Calculated properties

At the HSE06 level, InGaBP3 (Cm) shows a CBM effective mass of 0.35 m₀.
According to PBEsol+D4, Na2MgSiSe4 (I-42m) (remark: doubtful) has a CBM effective mass of 0.43 m₀.